When triclinic indium titanium oxide (InTiO3) [P-1] is calculated with r²SCAN+U (remark: the magnetic order is undecided), the net magnetic moment is 0.00 μB/atom.